Computed values

compound	symmetry	case	method	remark	result	experiment
KSeBiS	Cm	-	DFT (LDA)	-	energy of formation -0.73 eV per atom	-
TbFe2B2	I4/mmm	-	DFT-PBEsol	-	lattice constant a 3.560 Å; lattice constant c 9.151 Å; density 8.371 g/cm³; mean distance to the nearest neighbour 2.168 Å	a = 3.544, c = 9.473 Å (ThCr2Si2 type, 298 K)
RbSbCl3F	#1	-	DFT (r2SCAN)	-	mean electron mass 1.28 electron masses	-
ordered Cd0.4Zn0.6S0.4Se0.6	#44	+0.5% biaxial strain in the (001) plane	DFT-PBEsol	-	calculated smallest direct gap 0.927 eV	-
KAgC2	P4/mmm	-2.25% biaxial strain in the (110) plane	DFT (LDA)	-	energy relative to the unstrained cell 16.07 meV/atom; mean in-plane stress, positive in tension -5.393 GPa	-
Ca2ZnO3	#164	-	DFT (LDA)	-	elastic Debye temperature 521.4 K	-
rhombohedral graphite (carbon)	-	at 1 GPa	GFN1-xTB (tight binding)	-	calculated band gap 0.00 eV	C (phase not stated) at ambient pressure: band gap 5.2 eV
Hf2Zr2CN3	#156	-	DFT (r2SCAN)	-	density of states within about 0.2 eV of the Fermi level 0.244 states/eV per atom	-
ordered BaSe0.25S0.5Te0.25	#47	+1% uniaxial strain along [001]	DFT-PBEsol	without LO-TO splitting	top optical phonon 191 cm⁻¹	-
monoclinic zirconium molybdate	#15	-0.75% uniaxial strain along [001]	DFT (r2SCAN)	-	lowest optical phonon at the zone centre (negative if imaginary) 66.61 cm⁻¹; mean electronic relative permittivity 4.563; long-wavelength refractive index (mean over directions) 2.136	-
Zn3CdSSeTe2	Cm	-	PET-MAD-S 1.6 (machine-learned potential)	-	volume 26.1 Å³ per atom	-
Pb5S3Se2	R-3m	-	DFT-PBEsol	-	energy of formation -0.55 eV per atom	-
germanium disulfide	#43	-	hybrid DFT (HSE06)	-	calculated smallest direct gap 3.608 eV	-
ordered AuBS0.5TeSe0.5	#5	-	hybrid DFT (HSE06)	-	calculated smallest direct gap 1.337 eV	-
ZrAgSn	#216	-	PBEsol+SOC	-	calculated band gap 0.00 eV	-
Pb4SSeTe2	R3m	-	hybrid DFT (HSE06)	-	calculated smallest direct gap 0.979 eV	-